Computed values

Q: What does r2SCAN+rVV10 give for one Pb atom on free-standing graphene with a four-atom hole (one C and its three neighbours) (where it lands) (remark: this method missed its lab check)?
A: The distance of the atom from the monolayer mid-plane is 2.21 Å.

Task: estimate the r2SCAN+rVV10//rev-vdW-DF2 result for Co/Si-terminated CoSi(100) with adsorbed Co(CO)₂ (remark: the same calculation in rev-vdW-DF2 missed its lab check; the slab's lower magnetic state isn't used).
Answer: formation energy w.r.t. Co(s) + CH₄(g) + H₂O(g) + H₂(g) 2.95 eV

Q: What does r2SCAN+rVV10//rev-vdW-DF2 give for surface decomposition of HCN* to CN* + H* on the Si termination of CoSi₂(111) (remark: not checked against measurements)?
A: The reaction energy E_rxn, non-interacting separate adsorbates is 0.23 eV.

Q: What does PBEsol on HSE06 geometries give for the As_Si-Oᵢ associate in low quartz (silicon dioxide) (charge 0, spin 1/2, about C1 symmetry, nucleus: Si with 4 O at 1.60 to 1.61 Å, 3.57 Å from the atom with the most spin)?
A: The net spin within the atom's Voronoi cell is 0.001 electrons.

Task: estimate the ωB97M-V/C-PCM//B3LYP-D4 result for HF attack on Si(OH)₃-CH₂SiH₃ (a cluster representing SiC or SiCO) in water leading to Si–C cleavage (4 additional explicit water molecules, 1 M etchant, dissociative pathway) (remark: this method missed its lab check).
Answer: Gibbs free energy of activation ΔG‡ at 25 °C for the greatest climb from the reactants or any previously reached minimum 163.5 kJ mol⁻¹ and log10 of the Eyring rate constant per bond (s⁻¹) at 25 °C and 1 M etchant -15.9

Task: estimate the r2SCAN+rVV10 result for the reaction Si-O + NH3 → Si-NH2 + H-O of one molecule with one Si-O bond in FSG (SiOF) with 7 at.% F (modeled as Si₃₆F₈O₆₈) (at the bond with the lowest TS energy found) (remark: barely checked against measurements; the glass is a bond-switching model; probably about 0.2 eV too low, to judge by coupled cluster on molecules; includes the molecule's move from another atom, where it may react more easily).
Answer: ΔE‡ relative to the molecule's lowest minimum beside the bond 0.86 eV

Q: What does r2SCAN+rVV10 give for the reaction SiH4(g) → SiH3* + H* (dissociative adsorption) at the two atoms of one dimer (bare Si and bare Si) on clean Si(001)-(2×1) with one subsurface Sn atom just below the reaction site (in-plane supercell area 2.36 nm²) (remark: not checked against measurements)?
A: The E_ads of the unreacted molecule (negative = bound) is -0.38 eV and the product energy referenced to the separated reactants is -2.26 eV.

Task: estimate the r2SCAN+rVV10 result for RuO4 adsorbed on fluorinated monoclinic HfO2(-111), with 18.3 F per nm² (coverage 0.76 per nm², intact) (remark: the surface is metastable, as it has a lower form; a bond of the surface opens).
Answer: Bader net charge on the adsorbed molecule or its fragments 0.05 e and vacuum level shift upon adsorption -0.44 eV

Q: What does r²SCAN give for a Ga atom (bonded to 4 O; 3.81 Å from the defect) at an O vacancy (charge 0; the missing O was bonded to 2 In and 1 Ga; nearest metals Ga at 1.5 Å, In at 1.8 Å, In at 2.4 Å, Zn at 3.2 Å and Zn at 3.2 Å) in a-InGaZnO₄ obtained at a quenching rate of 3 K ps⁻¹ (remark: not checked against measurements; a learned potential made the glass; with the core hole its sign may differ)?
A: The initial-state Ga 1s core-level binding energy shift relative to the Ga average in the defect-free film is 0.08 eV and the initial-state chemical shift of the Ga 1s XPS binding energy from the same atom's defect-free value is -0.15 eV.

Task: estimate the GGA-PBEsol result for the Ruddlesden–Popper (RP) compound Ca₃Zr₂O₇ ((001) film at 0% biaxial strain, space group Cmc21, the ideal Ruddlesden-Popper cell's axes a ≤ b, single domain at 0 K and fixed strain) (remark: not checked against measurements).
Answer: smallest principal static dielectric constant ε_s,min 23.7, intermediate principal component of the diagonalized static dielectric tensor 28.1 and maximum static dielectric eigenvalue ε_max 29.7

Task: estimate the PW6B95-D3(BJ)//ωB97X-D3(BJ) result for the gas-phase silylation reaction NbF₅ + Si₂Cl₆ → Nb(SiCl₃)F₄ + SiCl₃F (remark: not checked against measurements).
Answer: enthalpy of reaction at 298 K 13.8 kJ mol⁻¹

Q: What does HSE06 on r2SCAN geometries give for an O atom (bonded to 3 In and 1 Zn at 1.95 to 2.36 Å) in a-In–Ga–Zn–O with cation ratio In:Ga:Zn = 3:1:2 (sample 4, generated by quenching, no defect introduced) (remark: such values missed their lab check; a learned potential made the glass)?
A: The ¹⁷O quadrupole coupling constant (C_Q) is 3.42 MHz.

Q: What does GGA-PBEsol give for Mg/Si co-substituted wurtzite AlN with cation-site fractions of 8.33% Mg and 8.33% Si (σ = 0, Al₄₀Mg₄Si₄N₄₈ SQS (one configuration), homogeneous P reversal, wurtzite → h-BN-like → inverted wurtzite) (remark: not checked against measurements)?
A: The transition-state energy for polarization switching, relative to the initial polar state is 187.3 meV per formula unit, the relative energy of the reversed state (initial state = 0, dopants not redistributed) is 2.0 meV per formula unit and the half the switched polarization along c is 134.0 μC cm⁻².

Q: What does LAK + Landauer transport give for N solute at the fcc Rh Σ3 (112)[11̄0] STGB (interstitial solute, N/A = 5.65 nm⁻²) (remark: the same calculation in r2SCAN missed its lab check on pure metals' clean boundaries; the solute changed the boundary's structure; may not be converged)?
A: The change in specific resistance relative to the clean grain boundary is 0.093 fΩ m², the resistance–area product (RA) is 0.440 fΩ m², the mean reflection coefficient for electrons is 50.7 % and the Landauer conductance per unit cross-sectional area is 1.151 ×10¹⁵ S/m².

Q: What does r2SCAN+rVV10 on rev-vdW-DF2 geometries give for an ordered monolayer of the carboxylic acid C13H26O2 (R-COOH → RCOO* + ½ H2, R = dodecyl) on bare W(110) (remark: not checked against measurements; a small difference, which magnifies errors; at one density or more, a carboxylate has bent over, and binds through its carbon too; at one density or more, a packing with broken molecules is lower, so the layer may not last)?
A: The energy change per molecule added on taking the packing density from 3.54 to 4.04 per nm² (negative if energy is released) is -1.8 eV.

Task: estimate the RPBE-D3//r2SCAN+rVV10 result for adsorbed COS on hydroxylated anatase-TiO₂(001), 4.7 terminal OH/nm² (intact molecule, surface coverage 0.78 nm^-2) (remark: not checked against measurements; the real surface's reconstruction is left out).
Answer: adsorption energy (negative if bound) -0.36 eV

Task: estimate the optB88-vdW//rev-vdW-DF2 result for an adsorbed layer of N,N'-dimethylacetamidinate (Me-amd) ligands on ruthenium (0001) (1.02 nm² cell, Me-amd: N,N'-dimethylacetamidinate) (remark: not checked against measurements; a forced packing, past saturation).
Answer: adsorbate formation energy, averaged over all adsorbates at 4.9/nm², with respect to CH₄(g), NH₃(g) and H₂(g) 4.12 eV and adsorbate formation energy, averaged over all adsorbates at 5.9/nm², with respect to CH₄(g), NH₃(g) and H₂(g) 5.11 eV

Task: estimate the HSE06-D3(BJ)//r2SCAN+rVV10 result for the reaction Zn(NMe3)* + NMe3(g) → Zn(NMe3)2* at a top Zn atom (originally bonded to 4 F and 1 O) on fluorinated wz-ZnO(101̄0), 11.9 F nm⁻² (1.34 nm² slab cell) (remark: not checked against measurements; a state may be metastable; the surface is metastable, as it has a lower form).
Answer: energy change on ligand uptake -1.06 eV

Task: estimate the HSE result for the Tiᵢ defect in boron nitride (space group F4̄3m) (remark: a lower state may be missing; less sure for a partly filled d or f shell; a charge may not be stable; the host's gap may be too narrow; this method missed its lab check).
Answer: trap level E_t − E_v (2+/+) 2.96 eV and trap depth E_c − E_t (2+/+) 2.83 eV

Task: estimate the optB88-vdW//r2SCAN+rVV10 result for the reaction [S]* + Mo(CO)6 → [S]Mo(CO)5* + CO at a full inhibitor layer of hexanethiol (bound by HexSH → C6H13* + S* + ½ H2; 2.6 per nm²) on bare Mo(110) surface (in-plane cell area 1.54 nm²) (remark: not checked against measurements; the separated products may be too high).
Answer: overall reaction energy, separated reactants to separated products -0.09 eV

Q: What does r2SCAN ΔSCF on r2SCAN+rVV10 geometries give for a surface N atom (bonded to H and Si, and to Si of the adsorbate; level with the adsorbate-free surface's top heavy atom) beside the adsorbed product of the step N-H* + N-Si(SiCl3)Cl2* → (N)2Si(SiCl3)Cl* + HCl (earlier: Si2Cl6 binds at N-H and loses Cl as HCl; SiCl3 = trichlorosilyl) on β-Si₃N₄(0001) termination carrying 6.0 NH₂ + 6.0 NH per nm² (adsorbed at a surface density of 0.67 × 10¹⁴ per cm²) (remark: its lab check passed, but had no case like this; the product may have lower forms)?
A: The N 1s binding energy (referenced to the vacuum level of the adsorbate-free surface, calibrated to one measured line) is 401.47 eV, the N 1s BE shift from the substrate signal is 1.05 eV, the initial-state term of ΔE_B(N 1s) relative to the substrate line is 0.58 eV and the relaxation contribution to the N 1s chemical shift with respect to the substrate peak is 0.47 eV.

Task: estimate the PBE0-D3(BJ)//ωB97X-D3(BJ) result for the gas-phase dissociative ionization e⁻ + ZnMe(CH2tBu) → ZnMe⁺ + CH2tBu + 2 e⁻ (remark: not checked against measurements).
Answer: 0 K thermochemical threshold energy 10.18 eV

Q: What does HSE give for a Si vacancy near the interface of SiO2 on the polar faces of 4H-SiC (model 4) (3.8 Å from the SiO₂/4H-SiC(0001̄) interface (C face, interface 2), on the SiC side, site bonded to 4 C) (remark: one site in one model; one charge is only metastable; this method missed its lab check)?
A: The position of the -3/-4 charge transition level relative to the valence-band maximum of 4H-SiC is 3.26 eV, the -3/-4 ionization level below the CBM of 4H-SiC is -0.13 eV, the (-3/-4) charge transition level above the VBM of amorphous SiO₂ is 5.78 eV and the trap depth below the conduction band of amorphous SiO₂, -3/-4 transition is 1.69 eV.

Q: What does B3LYP-D4/C-PCM give for TS1 for Sc–O cleavage by HF in the Sc₂O₃ cluster model Sc(OH)F(H₂O)-OSc(OH)₂(H₂O) in aqueous solution (3 further explicit waters, etchant at 1 mol/L, a path on which the metal first binds the new group; at this point: Sc-F forms)?
A: The scandium–oxygen separation along the bond to the leaving group is 2.093 Å, the imaginary-mode frequency ν_i (magnitude) is 127 cm-1, the length of the forming Sc–F bond is 2.738 Å and the forming bond–leaving group bond angle is 137 deg.

Q: What does HSE06 (partly with r2SCAN force constants) + T-matrix and Boltzmann transport give for the Fe_Al defect in wurtzite aluminum nitride (charge state +1, 4 unpaired electrons, free-carrier scattering neglected, defect concentration 1 × 10²⁰ cm⁻³, directionally averaged) (remark: the same calculation in r2SCAN missed its lab check on dopants that give free carriers; the defect's scattering is probably a little low; leaves out scattering by the defect's spin or reorientation)?
A: The lattice contribution to thermal conductivity at 300 K including boundary scattering with L_b = 20 nm is 27.9 W/m·K, the lattice contribution to thermal conductivity at 300 K including boundary scattering with L_b = 100 nm is 56.6 W/m·K and the lattice contribution to thermal conductivity at 300 K including boundary scattering with L_b = 1000 nm is 97.3 W/m·K.

Task: estimate the HSE06 on r2SCAN geometries result for an O atom (neighbours In at 2.06 Å (which has 5 O), In at 2.08 Å (6 O), In at 2.12 Å (6 O); 2.97 Å from the defect) at an O vacancy holding one H (charge -1; as H on metal; the missing O was bonded to 3 In and 1 Zn; nearest metals Zn at 1.6 Å, In at 2.1 Å, In at 2.2 Å, In at 3.6 Å and In at 3.7 Å) in a-In–Ga–Zn–O with cation ratio In:Ga:Zn = 4:1:1 (remark: such values missed their lab check; a learned potential made the glass; it may ionize in a larger cell; metals trap two of the electrons, and in HSE06 such forms are almost never as stable as charge +1; includes a lasting rearrangement of the glass).
Answer: ¹⁷O quadrupole coupling constant (C_Q) 4.09 MHz and η (EFG) 0.81

Task: estimate the CCSD(T)//ωB97X-D3(BJ) result for the gas-phase dissociative ionization e⁻ + RhCp(CO) → Rh(CO) + Cp⁺ + 2 e⁻ (remark: not checked against measurements; some of this molecule's thresholds have a large triples correction; a ground state's spin is unsure).
Answer: 0 K thermochemical threshold energy 11.62 eV

Task: estimate the transition-state theory on r2SCAN+rVV10 (no better than guessing on published processes) result for the initial uptake of tetrakis(dimethylamido)hafnium after the inhibitor methoxytrimethylsilane (100 Pa; a layer with a one-molecule gap in each cell wherever it stays) on pair of bare Ru(0001) and, as its reference, amorphous HfO₂ with 6.7 OH/nm² (at 10 Pa precursor) (remark: this method missed its lab check on sticking probabilities; first steps on ideal surfaces, not a film's selectivity; one patch of a glass that a learned potential made; this approach missed its lab check on selectivity; uptake on HfO2 is rough; uptake on Ru(0001) is rough).
Answer: log10 of the ratio of the uptake rate on Ru(0001) to that on HfO₂ at 150 °C 0.0 and log10 of the ratio of the uptake rate on Ru(0001) to that on HfO₂ at 250 °C 0.0

Q: What does RPBE//rev-vdW-DF2 give for the reaction Ru(acac)2* → Ru(acac)* + acac* on Al-terminated RuAl(100) (acac: acetylacetonate) (remark: this method puts whole depositions too far uphill)?
A: The reaction energy E_rxn, non-interacting separate adsorbates is 0.11 eV.

Task: estimate the r2SCAN-D4//ωB97X-D3(BJ) result for the BCl(NH₂) + Cl⁻ channel of DEA to gaseous BCl₂(NH₂) (remark: not checked against measurements).
Answer: 0 K thermochemical threshold energy 1.46 eV

Q: What does r2SCAN+rVV10 give for a freestanding ZrO₂ membrane with (110) faces and 8 cation layers, derived from the polar oIII polymorph (Pca2_1) (bulk P along [001], H₂O surface density of 3 per 37 Å² on each of the two faces) (remark: not checked against measurements)?
A: The bulk-referenced out-of-plane strain between cation planes 1 and 2 (labeled from the surface, two-face average) is 2.1 %, the bulk-referenced out-of-plane strain between cation planes 2 and 3 (labeled from the surface, two-face average) is -1.3 %, the bulk-referenced out-of-plane strain between cation planes 3 and 4 (labeled from the surface, two-face average) is 1.6 % and the bulk-referenced out-of-plane strain between cation planes 4 and 5 (labeled from the surface, two-face average) is -0.8 %.

Task: estimate the r2SCAN+rVV10 result for one Rh atom on free-standing monolayer h-BN with a single B vacancy, at 4% biaxial tension (where it lands, in a periodic sheet of 71 atoms).
Answer: E_HOMO vs. vacuum level on the side with the atom -5.34 eV and LUMO energy relative to the vacuum level on the atom's side -3.22 eV